{"compound": "Ni2Ge", "space_group": "P-62m", "system": "biaxial ε_∥ = -1%, (0001) plane", "method": "r2SCAN meta-GGA", "out-of-plane strain ε_⊥ for the (0001) orientation [%]": 1.998}
{"compound": "BaSrRhGe", "space_group": "R3m", "system": "-3% biaxial strain in the (0001) plane", "method": "r2SCAN meta-GGA", "out-of-plane strain ε_⊥ for the (0001) orientation [%]": 0.905}